Computed values

Formula  System  Method  Remark  Result
amorphous In-Ga-Zn-O (In:Ga:Zn = 1:1:4)  O atom (bonded to 2 In and 2 Zn; 2.56 Å from the defect) at an O vacancy holding one H (charge -1; as H on metal; the missing O was bonded to 1 In and 2 Zn; nearest metals Zn at 1.6 Å, Zn at 1.8 Å, In at 1.8 Å, Zn at 2.8 Å and In at 2.9 Å)  HSE06 on r2SCAN geometries  such values missed their lab check; a learned potential made the glass; metals trap two of the electrons, and in HSE06 such forms are almost never as stable as charge +1  nuclear quadrupole coupling constant C_Q of ¹⁷O -1.85 MHz
amorphous In-Ga-Zn-O (In:Ga:Zn = 5:1:6)  O atom (bonded to 2 In and 2 Zn; 2.95 Å from the defect) at interstitial H (charge -1; as H on metal; nearest metals Zn at 1.7 Å, Zn at 1.8 Å, Zn at 2.9 Å, Zn at 2.9 Å and In at 3.1 Å)  r2SCAN  such values missed their lab check; a learned potential made the glass; usually not the lowest form at this charge; the sign means little, as η is near 1  nuclear quadrupole coupling constant C_Q of ¹⁷O 2.54 MHz; electric field gradient asymmetry parameter 0.98
non-crystalline In-Zn oxide of metal composition In:Zn = 1:2  O atom (bonded to 4 Zn at 1.92 to 2.00 Å), defect-free, quenched sample 3  HSE06 on r2SCAN geometries  such values missed their lab check; a learned potential made the glass  nuclear quadrupole coupling constant C_Q of ¹⁷O 0.59 MHz
non-crystalline In-Ga oxide of metal composition In:Ga = 2:1  O atom (bonded to 3 In and 1 Ga; to 2 In and 1 Ga without the defect; 3.39 Å from the defect) at interstitial H (charge -1; as a hydroxyl; nearest metals Ga at 2.4 Å, In at 2.5 Å, In at 2.7 Å, In at 2.9 Å and In at 3.0 Å)  HSE06 on r2SCAN geometries  such values missed their lab check; a learned potential made the glass; the structure isn't a minimum in HSE06; it may ionize in a larger cell; metals trap two of the electrons, and in HSE06 such forms are almost never as stable as charge +1  nuclear quadrupole coupling constant C_Q of ¹⁷O -4.53 MHz
non-crystalline Ga-Zn oxide of metal composition Ga:Zn = 5:1  O atom (bonded to 2 Ga and 1 Zn; to 3 Ga and 1 Zn without the defect; 3.11 Å from the defect) at an O vacancy holding one H (charge +1; as H on metal; the missing O was bonded to 3 Ga; nearest metals Ga at 1.8 Å, Ga at 2.3 Å, Ga at 3.1 Å, Zn at 3.1 Å and Ga at 3.5 Å)  HSE06 on r2SCAN geometries  such values missed their lab check; a learned potential made the glass  nuclear quadrupole coupling constant C_Q of ¹⁷O 6.17 MHz
non-crystalline In-Ga oxide of metal composition In:Ga = 3:1  O atom (bonded to 3 In; to 4 In without the defect; 3.29 Å from the defect) at interstitial H (charge -1; as H on metal; nearest metals Ga at 1.6 Å, In at 2.4 Å, In at 3.1 Å, In at 3.3 Å and Ga at 3.6 Å)  LAK on r2SCAN geometries  such values missed their lab check; a learned potential made the glass; usually not the lowest form at this charge; includes a lasting rearrangement of the glass  nuclear quadrupole coupling constant C_Q of ¹⁷O 1.65 MHz
amorphous In-Ga-Zn-O (In:Ga:Zn = 1:3:6)  O atom (bonded to 1 Ga and 3 Zn; 2.64 Å from the defect) at an O vacancy holding two H (charge +2; as one H on metal and a hydroxyl; the missing O was bonded to 1 Ga and 3 Zn; nearest metals Ga at 1.6 Å, Zn at 2.1 Å, Zn at 2.1 Å, Zn at 2.6 Å and In at 3.4 Å)  r2SCAN  such values missed their lab check; a learned potential made the glass; the sign means little, as η is near 1  nuclear quadrupole coupling constant C_Q of ¹⁷O 2.77 MHz; electric field gradient asymmetry parameter 0.91
non-crystalline Ga-Zn oxide of metal composition Ga:Zn = 1:5  O atom (bonded to 4 Zn; 3.28 Å from the defect) at interstitial H (charge -1; as a hydroxyl; nearest metals Zn at 2.5 Å, Zn at 2.5 Å, Zn at 2.6 Å, Zn at 2.6 Å and Zn at 2.9 Å)  r2SCAN  such values missed their lab check; a learned potential made the glass; it may ionize in a larger cell; metals trap two of the electrons, and in HSE06 such forms are almost never as stable as charge +1; includes a lasting rearrangement of the glass  nuclear quadrupole coupling constant C_Q of ¹⁷O 1.52 MHz; electric field gradient asymmetry parameter 0.53